Heusler Ni2MnSb (Fm-3m) was studied in r²SCAN+DMFT at 600 K with a fixed double counting, where its resistivity change with the assumed scattering rate scaled by 0.1 equals 24 %, its DMFT-calculated S²/ρ in the PM phase at 600 K equals 4.9 μW/(cm K²) and its electron thermal conductivity at 600 K from dynamical mean-field theory equals 12.51 W/(m K). TaMn3 (Fm-3m) (j: 0.9, double counting: fixed, bands: r2scan, kelvin: 600) was studied in r²SCAN+DMFT at 600 K with J = 0.9 eV and a fixed double counting, where its resistivity change with the assumed scattering rate scaled by 0.1 equals 11 %, its DMFT-calculated S²/ρ in the PM phase at 600 K equals 0.8 μW/(cm K²) and its κe(600 K) from paramagnetic DMFT equals 13.7 W/(m K). Within r²SCAN+DMFT at 600 K with a fixed double counting, TbMoFe11 (Imm2) is found to have a resistivity change with the assumed scattering rate scaled by 0.1 of 7 % and a κe(600 K) from paramagnetic DMFT of 15.3 W/(m K). MnFe4Ga (P-1, triclinic) was studied in r²SCAN+DMFT at 600 K with a fixed double counting, where its resistivity change with the assumed scattering rate scaled by 0.1 equals 2 %, its DMFT-calculated S²/ρ in the PM phase at 600 K equals 0.3 μW/(cm K²) and its κe(600 K) from paramagnetic DMFT equals 10.6 W/(m K). Fe4CoB2P (I4/mcm, tetragonal) was studied in r²SCAN+DMFT at 600 K with a fixed double counting, where its resistivity change with the assumed scattering rate scaled by 0.1 equals 16 % and its κe(600 K) from paramagnetic DMFT equals 13.0 W/(m K). CaRuO4 (Pbcn, orthorhombic) was studied in r²SCAN+DMFT at 600 K, where its resistivity change with the assumed scattering rate scaled by 0.1 equals 1 %, its κe(600 K) from paramagnetic DMFT equals 0.5 W/(m K) and its DMFT-calculated S²/ρ in the PM phase at 600 K equals 0.1 μW/(cm K²). Within r²SCAN+DMFT at 600 K with a fixed double counting, MnOsGe (C2/m, monoclinic) is found to have a resistivity change with the assumed scattering rate scaled by 0.1 of 6 %, a DMFT-calculated S²/ρ in the PM phase at 600 K of 0.0 μW/(cm K²) and an electron thermal conductivity at 600 K from dynamical mean-field theory of 11.39 W/(m K). Within r²SCAN+DMFT at 600 K with J = 1.3 eV and a fixed double counting, Nd2Fe12P7 (P-6) (j: 1.3, double counting: fixed, bands: r2scan, kelvin: 600) is found to have a resistivity change with the assumed scattering rate scaled by 0.1 of 0.00 %, a DMFT-calculated S²/ρ in the PM phase at 600 K of 0.3 μW/(cm K²) and a κe(600 K) from paramagnetic DMFT of 6.8 W/(m K). Fe3AlSi2 (P4/mmm) was studied in r²SCAN+DMFT at 600 K with a fixed double counting, where its resistivity change with the assumed scattering rate scaled by 0.1 equals 86 %. Within r²SCAN+DMFT at 600 K with a fixed double counting, Mn6FeRh (P4/mmm, tetragonal) is found to have a resistivity change with the assumed scattering rate scaled by 0.1 of 4 %, a DMFT-calculated S²/ρ in the PM phase at 600 K of 0.0 μW/(cm K²) and a κe(600 K) from paramagnetic DMFT of 12.3 W/(m K). NdFe2Ge2 (I4/mmm) was studied in r²SCAN+DMFT at 600 K with a fixed double counting, where its resistivity change with the assumed scattering rate scaled by 0.1 equals 15 % and its κe(600 K) from paramagnetic DMFT equals 8.0 W/(m K). Within r²SCAN+DMFT at 600 K with a fixed double counting, Y2FeCo2 (Cmce, orthorhombic) (double counting: fixed, bands: r2scan, kelvin: 600) is found to have a resistivity change with the assumed scattering rate scaled by 0.1 of 24 % and an electron thermal conductivity at 600 K from dynamical mean-field theory of 11.78 W/(m K). Ti2MnFe3 (P63/mmc, hexagonal) was studied in r²SCAN+DMFT at 600 K with a fixed double counting, where its resistivity change with the assumed scattering rate scaled by 0.1 equals 31 % and its κe(600 K) from paramagnetic DMFT equals 13.9 W/(m K). Within r²SCAN+DMFT at 600 K with a fixed double counting, MnFeAl (P4/nmm, tetragonal) is found to have a resistivity change with the assumed scattering rate scaled by 0.1 of 5 % and an electron thermal conductivity at 600 K from dynamical mean-field theory of 9 W/(m K). Nb2Mn3Ir (P63/mmc) was studied in r²SCAN+DMFT at 600 K with a fixed double counting, where its resistivity change with the assumed scattering rate scaled by 0.1 equals 49 %. Within r²SCAN+DMFT at 600 K, MgRuO4 (P2/c, monoclinic) is found to have a resistivity change with the assumed scattering rate scaled by 0.1 of 20 %, a κe(600 K) from paramagnetic DMFT of 3.1 W/(m K) and a DMFT-calculated S²/ρ in the PM phase at 600 K of 0.2 μW/(cm K²). YCo3Ga2 (P6/mmm) was studied in r²SCAN+DMFT at 600 K with a fixed double counting, where its resistivity change with the assumed scattering rate scaled by 0.1 equals 63 %. Fe6Ga2B (P4/mmm) (double counting: fixed, bands: r2scan, kelvin: 600) was studied in r²SCAN+DMFT at 600 K with a fixed double counting, where its resistivity change with the assumed scattering rate scaled by 0.1 equals 8 %, its DMFT-calculated S²/ρ in the PM phase at 600 K equals 0.0 μW/(cm K²) and its κe(600 K) from paramagnetic DMFT equals 10.2 W/(m K). PdCrO2 (R-3m, rhombohedral) was studied in r²SCAN+DMFT at 600 K, where its resistivity change with the assumed scattering rate scaled by 0.1 equals 81 %. Within r²SCAN+DMFT at 600 K with a fixed double counting, Dy3Pt5Ga6 (Immm, orthorhombic) (double counting: fixed, bands: r2scan, kelvin: 600) is found to have a resistivity change with the assumed scattering rate scaled by 0.1 of 88 %. Within r²SCAN+DMFT at 600 K with a fixed double counting, CaFe6Ga6 (Immm, orthorhombic) is found to have a resistivity change with the assumed scattering rate scaled by 0.1 of 8 %, a DMFT-calculated S²/ρ in the PM phase at 600 K of 0.2 μW/(cm K²) and a κe(600 K) from paramagnetic DMFT of 9.5 W/(m K). Within r²SCAN+DMFT at 600 K with J = 1.4 eV and a fixed double counting, Zr2MnFe3 (R-3m) (j: 1.4, double counting: fixed, bands: r2scan, kelvin: 600) is found to have a resistivity change with the assumed scattering rate scaled by 0.1 of 2 %, a DMFT-calculated S²/ρ in the PM phase at 600 K of 0.0 μW/(cm K²) and a κe(600 K) from paramagnetic DMFT of 10.8 W/(m K). Within r²SCAN+DMFT at 1200 K with a fixed double counting, D03-ordered Fe3Al (double counting: fixed, bands: r2scan, kelvin: 1200) is found to have a resistivity change with the assumed scattering rate scaled by 0.1 of 1 %, a DMFT-calculated S²/ρ in the PM phase at 1200 K of 2.9 μW/(cm K²) and a κe(1200 K) from paramagnetic DMFT of 16.4 W/(m K). Within r²SCAN+DMFT at 600 K with a fixed double counting, MnFe2 (Cmcm) is found to have a resistivity change with the assumed scattering rate scaled by 0.1 of 6 %, a DMFT-calculated S²/ρ in the PM phase at 600 K of 0.0 μW/(cm K²) and a κe(600 K) from paramagnetic DMFT of 15.4 W/(m K). Fe2IrGa (F-43m, cubic) (j: 1.1, double counting: fixed, bands: r2scan, kelvin: 600) was studied in r²SCAN+DMFT at 600 K with J = 1.1 eV and a fixed double counting, where its resistivity change with the assumed scattering rate scaled by 0.1 equals 0.00 %, its DMFT-calculated S²/ρ in the PM phase at 600 K equals 0.0 μW/(cm K²) and its κe(600 K) from paramagnetic DMFT equals 9.2 W/(m K). L12 Fe3Ni (Pm-3m) (double counting: fixed, bands: r2scan, kelvin: 600) was studied in r²SCAN+DMFT at 600 K with a fixed double counting, where its resistivity change with the assumed scattering rate scaled by 0.1 equals 10 % and its κe(600 K) from paramagnetic DMFT equals 21.3 W/(m K). Within r²SCAN+DMFT at 600 K with a fixed double counting, Mn8Co (I4/mmm, tetragonal) is found to have a resistivity change with the assumed scattering rate scaled by 0.1 of 3 %, a DMFT-calculated S²/ρ in the PM phase at 600 K of 0.4 μW/(cm K²) and a κe(600 K) from paramagnetic DMFT of 11.4 W/(m K). Within r²SCAN+DMFT at 600 K with a fixed double counting, Fe5GeB2 (I4/mcm, tetragonal) is found to have a resistivity change with the assumed scattering rate scaled by 0.1 of 5 % and a κe(600 K) from paramagnetic DMFT of 11.3 W/(m K). Within r²SCAN+DMFT at 600 K with a fixed double counting, NbFeGe (P-62m, hexagonal) is found to have a resistivity change with the assumed scattering rate scaled by 0.1 of 22 %, a DMFT-calculated S²/ρ in the PM phase at 600 K of 0.1 μW/(cm K²) and a κe(600 K) from paramagnetic DMFT of 8.0 W/(m K). FeCoSi (Pnma, orthorhombic) was studied in r²SCAN+DMFT at 600 K with a fixed double counting, where its resistivity change with the assumed scattering rate scaled by 0.1 equals 36 % and its κe(600 K) from paramagnetic DMFT equals 13.2 W/(m K). Within r²SCAN+DMFT at 600 K with a fixed double counting, Mn3Co4Ga (I4/mmm, tetragonal) is found to have a resistivity change with the assumed scattering rate scaled by 0.1 of 3 %, a DMFT-calculated S²/ρ in the PM phase at 600 K of 1.4 μW/(cm K²) and a κe(600 K) from paramagnetic DMFT of 9.4 W/(m K). Zr2Mn3Ni (R-3m, rhombohedral) (j: 1.1, double counting: fixed, bands: r2scan, kelvin: 600) was studied in r²SCAN+DMFT at 600 K with J = 1.1 eV and a fixed double counting, where its resistivity change with the assumed scattering rate scaled by 0.1 equals 2 %, its DMFT-calculated S²/ρ in the PM phase at 600 K equals 0.0 μW/(cm K²) and its κe(600 K) from paramagnetic DMFT equals 11.0 W/(m K).